Calculated properties

RaCN2 in #166 by r2SCAN → formation energy from the elements -0.84 eV/atom
C18H20Ag2N4O6S2 in #2 by r2SCAN+rVV10 → stiffness coefficient c45 -3.3 GPa, stiffness coefficient c46 -1.6 GPa, stiffness coefficient c56 -1.1 GPa
C7H6INO4S in #14 by r2SCAN+rVV10 → average volume of carbon atoms by Bader partitioning 10.2 Å^3, average volume of hydrogen atoms by Bader partitioning 4.7 Å^3, average volume of oxygen atoms by Bader partitioning 18.1 Å^3, average volume of nitrogen atoms by Bader partitioning 13.2 Å^3, average volume of sulfur atoms by Bader partitioning 5.9 Å^3, average volume of iodine atoms by Bader partitioning 40.5 Å^3
β-UO2(SO4) in P21/c by r2SCAN shifted to the HSE06 gap → RI (long-wavelength limit) 1.76, high-frequency dielectric constant ε_∞ 3.09, refractive index at 589 nm 1.80, birefringence in the long-wavelength limit 0.074, 589 nm birefringence 0.060, Abbe value 26
Ta4Zn3 in P6/mmm by r2SCAN → ε_2 at 3 eV excluding the intraband (Drude) term 13, ε_2 at 5 eV excluding the intraband (Drude) term 10
Sr6Sn2N in P-3m1 by r2SCAN → main component V_zz of the EFG tensor at Sr -6.21 ×10²¹ V/m², asymmetry parameter of the electric field gradient at Sr 0.48, Sr quadrupolar coupling magnitude 45.8 MHz, highest ν_NQR(Sr) 7.50 MHz, main component V_zz of the EFG tensor at Sn 1.62 ×10²¹ V/m², asymmetry parameter of the electric field gradient at Sn 0.00
Na2SrBr4 in Imma by r2SCAN+rVV10 → energy separation between the two highest valence bands 0.00 eV
InPd14Te in #123 by r2SCAN → mean imaginary dielectric constant ε₂ due to interband transitions at wavelengths of 800 to 2500 nm 54
Fe3Sr3SbSi2O14 in #150 by r2SCAN+U → n(Si 3p) per atom summed over filled states 0.9, DOS-weighted average of E − E_VBM over occupied Si 3p states -3.80 eV, n(O 2p) per atom summed over filled states 5.2, DOS-weighted average of E − E_VBM over occupied O 2p states -2.29 eV
Cu6Zn3Sn3Se4S8 in Cm by r2SCAN → average volume of copper atoms by Bader partitioning 14.3 Å^3, average volume of zinc atoms by Bader partitioning 13.8 Å^3, average volume of tin atoms by Bader partitioning 19.6 Å^3, average volume of selenium atoms by Bader partitioning 28.5 Å^3, average volume of sulfur atoms by Bader partitioning 25.0 Å^3
U3O8 in #40 by r2SCAN+U → net magnetic moment μ 0.00 μB per atom
MoKH2Cl8 in #2 by r2SCAN+U+rVV10 → mean local plus induced spin moment per Mo atom 1 μB